At the DFT (r2SCAN) level, an O atom (bonded to 2 In and 1 Ga; to 3 In and 1 Ga without the defect; 3.25 Å from the defect) at interstitial H (charge +1; as a hydroxyl; nearest metals In at 2.6 Å, In at 2.7 Å, Ga at 3.0 Å, Ga at 3.0 Å and Zn at 3.4 Å) in amorphous InGaZnO4 (remark: not checked against measurements; a learned potential made the glass; without the cell's charged background, about 0.2 eV higher per unit of positive charge; with the core hole its sign may differ) shows an O 1s binding energy shift in the initial-state approximation, relative to the O mean in the pristine film of -0.34 eV and an initial-state ΔBE(O 1s) vs. the same atom without the defect of -0.28 eV.